Calculated properties

r2SCAN on HSE06 geometries run on m-hafnium oxide, nitrogen–fluorine defect pair (N(O)–F(i)), charge -1, spin 1/2, on the O site with 3 Hf at a mean 2.08 Å, about C1 symmetry, nucleus: O with 3 Hf at 2.04 to 2.09 Å, 2.44 Å from the atom with the most spin (remark: this charge is never the stable one) finished: ¹⁷O quadrupole coupling constant = 0.64 MHz, Voronoi atomic spin population ρ = 0.073 electrons
r2SCAN on HSE06 geometries run on alpha-quartz silica in P3221, carbon–tin defect pair (C(O)–Sn(Si)), charge +1, spin 1/2, about C1 symmetry, nucleus: O with 2 Si at 1.62 Å, 3.04 Å from the atom with the most spin (remark: this charge is never the stable one) finished: ¹⁷O quadrupole coupling constant = -5.91 MHz, Voronoi atomic spin population ρ = 0.006 electrons